- ordered W0.5Mo0.5Se2 (No. 51), two-dimensional structure, 1-layer: LDA (remark: doubtful) me* 0.63 m_e
- sodium bismuth sulfide (No. 141): r²SCAN me* 0.16 m_e
- ordered MoS1.5Te0.5 (No. 8), two-dimensional structure, 1-layer: GLLB-SC me* 0.48 m_e
- ordered GeS0.5Se0.5 (No. 6): LDA me* 0.24 m_e
- Y9Sc2InN12 (No. 12): GGA-PBE (remark: doubtful) me* 0.26 m_e
- Mo5Se7Te3 (Cm): PBE+D3(BJ) (remark: doubtful) me* 0.54 m_e
- HfSn3Ge2Si2O16 (C2): GGA-PBEsol me* 0.27 m_e
- ordered Hf0.8Zr0.2Se2 (No. 12), two-dimensional structure, 1-layer: r2SCAN+D3(BJ) (remark: doubtful) me* 0.40 m_e
- Pb3S2Se (Imm2): AM05 me* 0.15 m_e
- ordered Ga0.2Al0.8As (No. 8): GGA-PBEsol (remark: doubtful) me* 0.32 m_e
- In3Ga3As2P4 (Cm): r²SCAN me* 0.08 m_e
- BiSbI6 (R3), sheet, 2 layers: PBE+D3 me* 0.35 m_e
- HfPtS4 (No. 10): GGA-PBEsol (remark: doubtful: the cell's symmetry or starting geometry may have kept it from a lower structure) me* 0.42 m_e
- ordered In0.75Al0.25P0.75Sb0.25 (No. 25): r²SCAN me* 0.09 m_e
- ordered Cd0.8Zn0.2Se0.6S0.4 (No. 8): GGA-PBEsol me* 0.08 m_e
- ordered SnS0.5Se0.5 (No. 38), two-dimensional structure, number of layers: 2: LDA me* 0.11 m_e
- ordered KMg0.5Zn0.5F3 (No. 225): GGA-PBE me* 0.52 m_e
- ordered Ge1.5Sn1.5N4 (No. 6): GGA-PBE me* 0.14 m_e
- beta-gallium(II) selenide (No. 194), two-dimensional structure, number of layers: 3: r2SCAN+D3(BJ) (remark: doubtful) me* 0.15 m_e
- SnHfO3 (R-3), sheet, 2 layers: r2SCAN+rVV10 me* 0.87 m_e
- M-YTaO4 (C2/c): GGA-PBEsol (remark: doubtful) me* 1.35 m_e
- Sn2GeSb6Se6Te6, two-dimensional structure: GGA-PBE me* 0.10 m_e
- SnSi5C6 (No. 8): SCAN me* 0.30 m_e
- LaGe2TaO8 (No. 119): GGA-PBE me* 0.41 m_e
- BiSbSe2Te (No. 10): PBE+D3(BJ) me* 0.11 m_e
- MgCdZnO3 (P3m1): GGA-PBE me* 0.15 m_e
- YScGaAl3N6 (C2): LDA (remark: doubtful) me* 0.44 m_e
- ordered GaSb0.25As0.5P0.25 (No. 111): r²SCAN me* 0.06 m_e
- NaO3I (P213): r²SCAN (remark: doubtful) me* 1.88 m_e
- Hf2ZrS4Te2 (No. 12), two-dimensional structure, number of layers: 2: r²SCAN me* 0.46 m_e
- ordered TiNCl0.5Br0.5 (No. 25): PBE+D3(BJ) (remark: doubtful) me* 0.32 m_e
- ordered Cs0.75Rb0.25Cl0.5Br0.5 (No. 139): PBE+D3 me* 0.41 m_e